Measurements on PbSe (Fm-3m) find a formation enthalpy of -102.9 kJ/mol (298 K). Calculations on rock-salt PbSe with r²SCAN+rVV10 yield a formation energy of -0.67 eV/atom.

With r²SCAN, we obtain for Y8Ni (P-62m) a formation energy of -0.06 eV/atom.

Calculations on SrRhGa5 (P4/mmm) with r²SCAN yield a formation energy of -0.41 eV/atom.

Calculations on Dy6CrSi2S14 (P1) with r²SCAN yield a formation energy of -1.87 eV/atom.

With r²SCAN, we obtain for HoTl (Pm-3m) a formation energy of -0.43 eV/atom.

With r²SCAN, we obtain for MgRh4Ge6 (I-42m) a formation energy of -0.46 eV/atom.

Calculations on Na3RhH4 (Cmcm) with r²SCAN yield a formation energy of -0.34 eV/atom.

Calculations on Rb2GdP2S7 (C2) with r²SCAN+rVV10 yield a formation energy of -1.21 eV/atom.

With r²SCAN+rVV10, we obtain for C6H6N2S (P21/c) a formation energy of -0.02 eV/atom.

Calculations on C10H14ClNO3 (P2_1) with r²SCAN+rVV10 yield a formation energy of -0.35 eV/atom.

With r²SCAN+rVV10, we obtain for La2SnSe (Cmcm) a formation energy of -1.58 eV/atom.

Calculations on Rb2Pu2F7 (Cmmm) with r²SCAN yield a formation energy of -3.57 eV/atom.

Calculations on SnGe3S4 (Pm) with r²SCAN+rVV10 yield a formation energy of -0.33 eV/atom.

With r²SCAN, we obtain for La2Ni2Ru (C2/c) a formation energy of -0.23 eV/atom.

Calculations on CaNiTi(PO4)3 (R3c) with r²SCAN+U yield a formation energy of -2.59 eV/atom.

With r²SCAN+U+rVV10, we obtain for SrMnBr4 (Cccm) a formation energy of -1.77 eV/atom.